When a two-dimensional (2D) nanosheet of ordered NbPtSe0.5S1.5Te2 is calculated with WC (remark: doubtful), the work function φ is 4.55 eV.

We ran HSEsol+SOC on the (100) surface of IrGa2O6 (Pnnm) (9.0 Å film) and found that its calculated band-gap energy is 0.00 eV.